We ran r2SCAN ΔSCF on r2SCAN+rVV10 geometries on a surface As atom (bonded to Ga, and to N of the adsorbate; 0.1 Å above the adsorbate-free surface's top heavy atom) beside reacted NF3 (split into FN (on As and Ga) and 2 × F (on Ga)) on bare (110) face of GaAs (0.74 nm⁻² coverage) (remark: its lab check passed, but had no case like this; its calibration, in a metal, may not carry over; other products may be lower; less sure, as electrons probably drifted into a level that the hole pulls down) and found that its E_B(As 3d5/2) (adsorbate-free surface E_vac = 0, calibrated to one experimental line) is 46.46 eV. We ran HSE06 hybrid DFT on a La–Ta defect pair (La(Zr)–Ta(Zr)) in monoclinic ZrO₂ (#14) (most stable configuration of each charge state) (remark: not checked against measurements) and found that its (−/0) level relative to the valence band maximum is 4.76 eV, its linear pressure coefficient of ε(0/-1) − E_VBM is 7 meV/GPa and its ∂(E_CBM − ε(0/-1))/∂P is -11 meV/GPa. We ran DFT-LDA on antipolar o-Hf₀.₅Zr₀.₅O₂ (Pbca) with 6.25% Lu cation substitution compensated by 1.56% vacancies on the O sublattice (on a (001) polar-phase template at +2% epitaxial strain, in its own energetically favored orientation, one Hf₁₅Zr₁₅Lu₂O₆₃ quasirandom configuration) (remark: not checked against measurements) and found that its relative energy (polar Pca2_1 film = 0) is -24.7 meV per formula unit. We ran r2SCAN+rVV10 on an m-ZrO₂ (1̄11) slab in vacuum (P21/c, 6 cation layers) (with 2 H2O taken up on each face, doped with 1 Al for Zr and 1 interstitial H per 44 Å² cell, dopants in the middle layers) (remark: not checked against measurements; sensitive to the arrangement of H) and found that its magnitude of the change in the vacuum-level step ΔE_vac due to doping is 0.25 eV.